First-principles data

EAM (force field) predicts that rhombohedral intermetallic CoPt$_{3}$Pd$_{8}$Ni$_{4}$ (space group R3m, No. 160) (remark: doubtful: the cell and its end members may not have kept one structure) has a formation energy referenced to the R3m phases of CoPd$_{2}$Ni and PtPd$_{2}$Ni of -1.587 meV/atom.